{"compound": "PtAl", "space_group": "No. 166", "system": "in the unit cell of PtCu", "method": "SevenNet-l3i5 (machine-learned potential)", "second-order elastic constant C44 [GPa]": 31.34, "Hill-averaged Poisson ratio": 0.393, "aggregate compressional wave velocity VP [km s⁻¹]": 5.159, "polycrystalline transverse sound velocity [km s⁻¹]": 2.169, "θD from the mean sound velocity [K]": 302.8}